Q: What does HSE06 give for substitutional In on the Si site near the a-SiO₂/a-InGaZnO₄ interface, model 2 (3.0 Å into the amorphous SiO2 from interface 1, at a site bonded to 4 O) (remark: one site in one model; a metastable level; this method missed its lab check)?
A: The vertical level above valence band of amorphous InGaZnO4 (charge 0 to -1) is 2.80 eV, the relaxation energy after the vertical transition (charge 0 to -1) is 1.94 eV and the mass-weighted displacement ΔQ between the charge states (0/-1) is 7.8 amu^½ Å.